formula & symmetry & system & functional & remark & result \\
\hline
polar orthorhombic ZrO2 & - & Re at the Zr position & r2SCAN with HSE06 band edges & - & max. stable charge state q 3 e; lowest stable charge state -3 e \\
zinc-blende InP & F-43m & C on In's site & HSE06 & this method missed its lab check & max. stable charge state q 1 e \\
B-Ta2O5 & - & interstitial F atom & DD-RSH-CAM & a lower state may be missing; the guest may have taken a host atom's site; this method missed its lab check & max. stable charge state q 3 e \\
hexagonal CdSe & - & N at the Se position & DD-RSH-CAM & a charge may not be stable; a lower state may be missing; a further charge may be stable; this method missed its lab check & max. stable charge state q 3 e \\
alpha-As2Te3 & - & interstitial C atom & HSE06 & a further charge may be stable; a charge may not be stable; a lower state may be missing; this method missed its lab check & max. stable charge state q 4 e \\
2H-WSe2 & - & Pt at the W position & HSE06 & - & max. stable charge state q 1 e \\
cubic CdS & F-43m & interstitial B atom & r2SCAN with HSE06 band edges & a lower state may be missing & max. stable charge state q 3 e; lowest stable charge state 0.00 e \\
4H-SiC & P63mc & Cr at the Si position, Wyckoff 2b site, 4-fold coordinated by C, mean neighbour distance 1.89 Å & HSE06 & a charge may not be stable; this method missed its lab check & max. stable charge state q 1 e; lowest stable charge state -2 e \\